Calculated properties

[MACE-MPA-0 (machine-learned potential)] OSrTeZn (P6_3mc), +1.5% biaxial strain in the (10-10) plane, other dimensions held: energy relative to the unstrained cell = 2.990 meV/atom, mean in-plane stress, positive in tension = 1.270 GPa
[DFT (LDA)] 4H-tin disulfide, +4.5% biaxial strain in the (0001) plane: energy relative to the unstrained cell = 35.72 meV/atom, mean in-plane stress, positive in tension = 5.468 GPa